Task: estimate the SevenNet-0 (machine-learned potential) result for orthorhombic GaO3Sc (space group No. 63).
Answer: shear modulus (Hill average) 74.28 GPa, Young's modulus (Hill average) 197.8 GPa, Poisson's ratio (Hill average) 0.331, longitudinal speed of sound in a polycrystal 7.391 km/s, transverse speed of sound in a polycrystal 3.713 km/s and elastic Debye temperature 574.9 K

Task: estimate the PET-MAD-S 1.6+D3(BJ) (machine-learned potential) result for tetragonal LuO4Sb (space group No. 141) (in the LuVO4 lattice).
Answer: shear modulus (Hill average) 55.20 GPa, Young's modulus (Hill average) 152.7 GPa, elastic constant C11 350.1 GPa, elastic constant C12 97.44 GPa, elastic constant C13 163.8 GPa and elastic constant C33 456.0 GPa

Task: estimate the PET-OMat-S (machine-learned potential) result for orthorhombic Al2Ru (space group No. 63).
Answer: shear modulus (Hill average) 86.08 GPa, Young's modulus (Hill average) 219.2 GPa, energy relative to the Fddd structure 37.30 meV/atom, Poisson's ratio (Hill average) 0.274, longitudinal speed of sound in a polycrystal 6.718 km/s and transverse speed of sound in a polycrystal 3.751 km/s

Task: estimate the EAM (force field) result for orthorhombic Au5FePdPt (space group No. 25) (remark: not the ground state).
Answer: shear modulus (Hill average) 41.90 GPa, Young's modulus (Hill average) 116.8 GPa, Poisson's ratio (Hill average) 0.393, longitudinal speed of sound in a polycrystal 3.660 km/s, transverse speed of sound in a polycrystal 1.535 km/s and elastic Debye temperature 206.6 K

Q: What does SevenNet-l3i5 (machine-learned potential) give for monoclinic AlMg2 (space group No. 11)?
A: The shear modulus (Hill average) is 8.83 GPa, the Young's modulus (Hill average) is 24.68 GPa, the energy relative to the C2/c structure is -6.21 meV/atom, the Poisson's ratio (Hill average) is 0.397, the longitudinal speed of sound in a polycrystal is 5.082 km/s and the transverse speed of sound in a polycrystal is 2.099 km/s.

Task: estimate the MACE-MPA-0 (machine-learned potential) result for rhombohedral P2ScSm (space group No. 166).
Answer: shear modulus (Hill average) 62.93 GPa, Young's modulus (Hill average) 152.8 GPa, elastic constant C11 170.2 GPa, elastic constant C12 43.85 GPa, elastic constant C13 53.46 GPa and elastic constant C33 160.6 GPa

Task: estimate the PET-OMat-S (machine-learned potential) result for orthorhombic AlMn3Ta2 (space group No. 65).
Answer: shear modulus (Hill average) 94.85 GPa, Young's modulus (Hill average) 243.3 GPa, Poisson's ratio (Hill average) 0.282, longitudinal speed of sound in a polycrystal 5.316 km/s, transverse speed of sound in a polycrystal 2.927 km/s and elastic Debye temperature 404.5 K

Q: What does MACE-MPA-0+D3(BJ) (machine-learned potential) give for trigonal AlInS6Si2 (space group No. 149)?
A: The shear modulus (Hill average) is 18.37 GPa, the Young's modulus (Hill average) is 46.14 GPa, the elastic constant C11 is 138.8 GPa, the elastic constant C12 is 44.08 GPa, the elastic constant C13 is 5.39 GPa and the elastic constant C33 is 19.82 GPa.